{"compound": "Ga4O5", "space_group": "#2", "system": "spin-paired calculation", "method": "r2SCAN", "volume [Å³/atom]": 11.3}
{"compound": "TaGaAs", "space_group": "#129", "method": "PBEsol", "volume [Å³/atom]": 16.6}
{"compound": "RePd2", "space_group": "P-3m1", "method": "r2SCAN", "volume [Å³/atom]": 14.7}
{"compound": "Sc3Hf2N", "space_group": "#166", "method": "r2SCAN", "volume [Å³/atom]": 19.5}
{"compound": "Hf2OsTl", "space_group": "#123", "method": "r2SCAN", "volume [Å³/atom]": 20.0}
{"compound": "ilmenite-type ZnTiO3", "method": "r2SCAN", "volume [Å³/atom]": 10.3}
{"compound": "Cs6NbSb3", "space_group": "P21/m", "method": "r2SCAN+rVV10", "volume [Å³/atom]": 44.7}
{"compound": "NaSr4GdYAl(BO3)6", "space_group": "#1", "method": "r2SCAN", "volume [Å³/atom]": 11.8}